First-principles data

[r2SCAN+rVV10] potassium hexachloroplumbate(IV) [#14]: density ρ = 3.27 g/cm3, energy relative to the most stable decomposition products = -40 meV per atom, cohesive energy = 3.02 eV/atom
[r2SCAN+rVV10] MgYCsTe₃ [#63]: E_form = -1.47 eV/atom
[HSE06] CaMnTc2O6 [R3]: calculated minimum direct band gap = 3.18 eV, density ρ = 5.36 g/cm3
[r2SCAN] Be₂SrN₂ [#127]: density ρ = 3.70 g/cm3, energy relative to the most stable decomposition products = 23 meV per atom, cohesive energy = 4.99 eV/atom
[r2SCAN] CaLi₄P₂ [#166]: atomic volume = 16.6 A^3/atom
[r2SCAN+rVV10] CoNaCsI₄ [#62]: E_form = -1.03 eV/atom
[r2SCAN] BaB₂C₂ [#140]: E_form = -0.30 eV/atom
[r2SCAN] AuCaF₅ [#2]: density ρ = 4.64 g/cm3, cohesive energy = 3.89 eV/atom
[r2SCAN] Fe₃As [#225]: E_form = 0.07 eV/atom
[PBE] chromium(VI) sulfide [#204]: E_form = -0.32 eV/atom
[r2SCAN] Pt₂Os₃U₃Si [#160]: atomic volume = 17.6 A^3/atom
[r2SCAN] Co₆MgP₄ [#187]: shear modulus = 100.6 GPa, Young's modulus = 261 GPa